Sc2Pd2Sn (P4/mbm) / DFT-r2SCAN / heat of formation -0.90 eV atom⁻¹
NaBaRu2O8 (C2/m) / DFT-r2SCAN / heat of formation -1.44 eV atom⁻¹
Sr2Au3In4Bi (P-4m2) / DFT-r2SCAN / heat of formation -0.54 eV atom⁻¹
Ca3N (P63/mcm) / r2SCAN+rVV10 / heat of formation -0.67 eV atom⁻¹
Ca-La-Rh compound Ca2LaRh (Cmcm, no. 63) / DFT-r2SCAN / heat of formation -0.41 eV atom⁻¹
Ca-Au-Zn compound CaAu10Zn2 (Fmmm, no. 69) / DFT-r2SCAN / heat of formation -0.27 eV atom⁻¹
MgCrB4 (magnesium chromium boride) (Immm, no. 71) / DFT-r2SCAN / heat of formation -0.26 eV atom⁻¹
CaMg30TiO32 (calcium magnesium titanium oxide) (P4/mmm, no. 123) / r2SCAN+U / heat of formation -3.01 eV atom⁻¹
CsPb2PuO6 (R3) / r2SCAN+U / heat of formation -1.84 eV atom⁻¹
LiGdTe2 (lithium gadolinium telluride) (R-3m, no. 166) / r2SCAN+rVV10 / heat of formation -1.50 eV atom⁻¹
Pt2Zn (I4/mmm) / DFT-r2SCAN / heat of formation -0.44 eV atom⁻¹
Sr-Au-In compound Sr2Au2In (P4/mbm, no. 127) / DFT-r2SCAN / heat of formation -0.73 eV atom⁻¹
Mo3N2 (R-3c) / DFT-r2SCAN / heat of formation -0.34 eV atom⁻¹
Ba-Zn-Al compound Ba2Zn3Al2 (C2/m, no. 12) / DFT-r2SCAN / heat of formation -0.16 eV atom⁻¹
W-Ru compound WRu3 (Pmm2, no. 25) / DFT-r2SCAN / heat of formation -0.01 eV atom⁻¹
KCuMnTe3 (potassium copper manganese telluride) (P2_1/m, no. 11) / r2SCAN+rVV10 / heat of formation -0.56 eV atom⁻¹
Mn2Ir5ZnB2 (manganese iridium zinc boride) (P4/mbm, no. 127) / DFT-r2SCAN / heat of formation -0.42 eV atom⁻¹
Y6MgSn2S14 (yttrium magnesium tin sulfide) (P3, no. 143) / DFT-r2SCAN / heat of formation -1.81 eV atom⁻¹
Cs2MnW3O12 (cesium manganese tungsten oxide) (R-3m, no. 166) / r2SCAN+U / heat of formation -2.23 eV atom⁻¹
BaAlSiF (P4/nmm, no. 129) / DFT-r2SCAN / heat of formation -1.81 eV atom⁻¹
Ra2HfSe4 (I4/mmm) / r2SCAN+rVV10 / heat of formation -2.01 eV atom⁻¹
KTl2TbBr6 (potassium thallium terbium bromide) (R3, no. 146) / r2SCAN+rVV10 / heat of formation -1.62 eV atom⁻¹
Ba-Pd-In compound Ba3Pd3In8 (Immm, no. 71) / DFT-r2SCAN / heat of formation -0.60 eV atom⁻¹
C14H10FN3O (P-1, no. 2) / r2SCAN+rVV10 / heat of formation -0.12 eV atom⁻¹
TiRuZn (I4mm) / DFT-r2SCAN / heat of formation -0.51 eV atom⁻¹
K2LaPuO4 (potassium lanthanum plutonium oxide) (P2/m, no. 10) / DFT-r2SCAN / heat of formation -2.79 eV atom⁻¹
Ba2PtS3 (barium platinum sulfide) (Immm, no. 71) / r2SCAN+rVV10 / heat of formation -1.72 eV atom⁻¹
TlPdI2Br6 (P1) / r2SCAN+rVV10 / heat of formation -0.29 eV atom⁻¹
LiBaGdS3 (lithium barium gadolinium sulfide) (C2/m, no. 12) / DFT-r2SCAN / heat of formation -2.21 eV atom⁻¹
Au5Ga2Sb2 (P-1) / DFT-r2SCAN / heat of formation -0.06 eV atom⁻¹
YBiO4 (yttrium bismuth oxide) (I4_1/a, no. 88) / DFT-r2SCAN / heat of formation -2.20 eV atom⁻¹
Cu2CdO3 (Pmmn) / DFT-r2SCAN / heat of formation -0.89 eV atom⁻¹